Computed values

| Compound | Space group | Theory | Result |
|---|---|---|---|
| cubic CdO2 | Pa-3 | HSE | calculated electronic band gap 3.20 eV |
| trigonal Bi1 Br2 Cu1 Te1 | P3̄m1, no. 164 | HSEsol | formation enthalpy -0.48 eV atom⁻¹ |
| orthorhombic Au4 Ho1 | Pnma, no. 62 | GGA-PBE | modulus of rigidity 27.1 GPa; Young modulus 75 GPa |
| Ca3AsCl3 | Pm-3m | r²SCAN | mean atomic volume 27.1 Å3/atom |